Calculated properties

rhombohedral InGeTe (R3̄m, No. 166), isolated sheet, 1-layer slab by HSE12 => calculated smallest valence-to-conduction band gap at the same k-point 1.027 eV